## Y5Si4 [P21/c]
DFT (r2SCAN) results
site magnetic moment (max.): 0.08 μB
saturation magnetization: 0.02 T
Fermi-level spin polarization magnitude: 23 %

## B$_2$MnTh [Pnma, no. 62]
DFT (r2SCAN) results
site magnetic moment (max.): 2.60 μB
saturation magnetization: 0.00 T
Fermi-level spin polarization magnitude: 0.00 %
E(lowest non-FM order) − E(FM): -116 meV per magnetic atom

## Sr4Ca2CuNi4O15 [C2]
DFT (r2SCAN) results
remark: the magnetic order is undecided
site magnetic moment (max.): 0.47 μB
saturation magnetization: 0.04 T
E(lowest non-FM order) − E(FM): 1 meV per magnetic atom

## Ce2Ir3Al9 [Cmcm]
DFT (r2SCAN) results
site magnetic moment (max.): 0.71 μB
saturation magnetization: 0.00 T
Fermi-level spin polarization magnitude: 0.00 %
E(lowest non-FM order) − E(FM): -13 meV per magnetic atom

## Co$_3$Ni$_2$O$_8$ [C2/m, no. 12]
DFT (r2SCAN) results
site magnetic moment (max.): 1.41 μB
saturation magnetization: 0.00 T
Fermi-level spin polarization magnitude: 0.00 %
E(lowest non-FM order) − E(FM): -10 meV per magnetic atom

## VFe [Pm-3m]
DFT (r2SCAN) results
site magnetic moment (max.): 2.46 μB
saturation magnetization: 0.37 T
Fermi-level spin polarization magnitude: 33 %
experimental value: ordered moment 1.14 μB (CsCl type, ordered, for Fe, approximate, derived from sublattice moments of 80% ordered sample), saturation moment per atom 0.49 μB (CuZn type, 0 K, ordered state)

## Al$_3$CoNaNiSi [P4/nmm, no. 129]
DFT (r2SCAN) results
site magnetic moment (max.): 1.20 μB
saturation magnetization: 0.00 T
Fermi-level spin polarization magnitude: 0.00 %
E(lowest non-FM order) − E(FM): -4.1 meV per magnetic atom

## AlCrO3 [R3c]
hybrid DFT (HSE06) results
site magnetic moment (max.): 2.47 μB
saturation magnetization: 0.77 T
E(lowest non-FM order) − E(FM): 6 meV per magnetic atom

## CrFe$_3$N$_4$ [P$\bar{4}$m2, no. 115]
DFT (r2SCAN) results
site magnetic moment (max.): 3.16 μB
saturation magnetization: 0.26 T
Fermi-level spin polarization magnitude: 68 %
E(lowest non-FM order) − E(FM): -234 meV per magnetic atom

## Al$_7$Co$_2$Fe$_2$ [C2/m, no. 12]
DFT (r2SCAN) results
site magnetic moment (max.): 2.00 μB
saturation magnetization: 0.40 T
Fermi-level spin polarization magnitude: 22 %
E(lowest non-FM order) − E(FM): 18 meV per magnetic atom

## GaMnO$_3$ [P$\bar{1}$, no. 2]
hybrid DFT (HSE06) results
site magnetic moment (max.): 3.25 μB
saturation magnetization: 0.00 T
E(lowest non-FM order) − E(FM): -20.7 meV per magnetic atom

## B$_2$Co$_2$U [I4/mmm, no. 139]
DFT (r2SCAN) results
site magnetic moment (max.): 1.74 μB
saturation magnetization: 0.00 T
Fermi-level spin polarization magnitude: 0.00 %
E(lowest non-FM order) − E(FM): -78 meV per magnetic atom